At the r2SCAN level, a Ga atom (with a share of the trapped electrons; neighbours O at 1.90, 1.92 and 1.95 Å; nearest metal Zn at 2.55 Å; 1.58 Å from the defect) at an O vacancy (charge 0; the missing O was bonded to 1 Ga and 2 Zn; nearest metals Ga at 1.6 Å, Zn at 1.7 Å, Zn at 2.1 Å, Zn at 2.9 Å and Ga at 3.0 Å) in low-density amorphous InGaZnO4 (5.24 g/cm³) (remark: such values missed their lab check; a learned potential made the glass; includes a lasting rearrangement of the glass; the sign means little, as η is near 1) shows a quadrupole interaction constant C_Q of the ⁷¹Ga nucleus of -14.6 MHz and an asymmetry ηQ of the quadrupole coupling tensor of 0.97.